First-principles data

discandium carbide (Sc$_{2}$C) [P$\bar{3}$m1] was studied in r²SCAN, where its modulus of rigidity (G) equals 35 GPa and its Young's modulus equals 91 GPa.

Experimentally, Au on Ge has a Schottky barrier for electrons of 0.59 eV (300 K) and a Schottky barrier for holes of 0.07 eV (p-type). the Fm$\bar{3}$m Au (100)/Fd$\bar{3}$m Ge (111) contact, coincidence cell 4 was studied in r2SCAN+rVV10 with HSE06 band edges (remark: this method failed a lab check: a barrier's change between two metals on one substrate), where its barrier height Φ$_{Bn}$ equals 0.724 eV and its barrier height Φ$_{Bp}$ equals -0.0527 eV.

P6$_{3}$/mmc LiO (10$\bar{1}$2) with a Fd$\bar{3}$m Ge (100) overlayer, coincidence cell 2 was studied in r2SCAN+rVV10, where its interfacial work of separation equals 2.47 J/m2, its shortest film–substrate distance equals 1.72 Å and its interface dipole barrier equals -0.335 eV.

Within r2SCAN+rVV10, C2/c Ta2O5(100) on R3m MoS2(0001) is found to have an interfacial work of separation of 0.386 J/m2, a shortest film–substrate distance of 2.99 Å and an interface dipole barrier of 0.101 eV.

CaAs$_{2}$P [P$\bar{1}$] was studied in r²SCAN, where its bulk elastic modulus equals 48 GPa.

Within r2SCAN+rVV10, F$\bar{4}$3m SiGe (110) with a Fm$\bar{3}$m MgSe (100) overlayer is found to have an interfacial work of separation of 0.660 J/m2, a shortest film–substrate distance of 2.45 Å and an interface dipole barrier of -1.07 eV.

Within r2SCAN+rVV10 with HSE06 band edges, Fm-3m Ni(100) on Fm-3m MgS(100) (remark: this method failed a lab check: a barrier's change between two metals on one substrate) is found to have a barrier height Φ$_{Bn}$ of 0.645 eV and a barrier height Φ$_{Bp}$ of 3.19 eV.

Fm$\bar{3}$m BaO (100)/P4$_{2}$/ncm AuBr (001) was studied in r2SCAN+rVV10 with HSE06 band edges, where its valence-band edge of BaO above that of AuBr equals 1.12 eV and its conduction-band edge of BaO above that of AuBr equals 1.84 eV.

Within r2SCAN+rVV10, P3$_{2}$21 SiO$_{2}$ (10$\bar{1}$0) with a P$\bar{3}$m1 Pr$_{2}$O$_{3}$ (01$\bar{1}$1) overlayer is found to have a shortest film–substrate distance of 1.59 Å.

Within r2SCAN+rVV10, I4/mmm Ca$_{4}$Bi$_{2}$O (001) with a P6$_{3}$/mmc Mg (0001) overlayer (remark: this method failed a lab check: work of separation) is found to have an interfacial work of separation of 0.602 J/m2.

Fm-3m Ag(111) on Pnna BiNbO4(010) was studied in r2SCAN+rVV10 (remark: this method failed a lab check: work of separation), where its interfacial work of separation equals 0.446 J/m2.

Cu (001) on wolframite-structured ZnWO$_{4}$ (010) was studied in r2SCAN+rVV10, where its interfacial spacing d equals 1.95 Å.

F$\bar{4}$3m AlSb (110) with an I4/mcm Hf$_{2}$Si (101) overlayer was studied in r2SCAN+rVV10 (remark: this method failed a lab check: work of separation), where its interfacial work of separation equals 1.94 J/m2.

Pm-3m Sr3SnO(111) on R-3m PdCoO2(0001) was studied in r2SCAN+rVV10, where its interfacial work of separation equals 4.43 J/m2, its shortest film–substrate distance equals 2.15 Å and its Φ(Sr$_{3}$SnO) − Φ(PdCoO$_{2}$) equals -4.96 eV.

Within r2SCAN+rVV10, P6$_{3}$/mmc LaSeF (0001) with a Pm$\bar{3}$m FeNi$_{3}$ (111) overlayer (remark: this method failed a lab check: work of separation) is found to have an interfacial work of separation of 1.38 J/m2.

Within r2SCAN+rVV10, R-3m SrSn2As2(0001) on Pm-3m BaZrO3(100) is found to have a shortest film–substrate distance of 3.29 Å and an interface dipole barrier of 0.199 eV.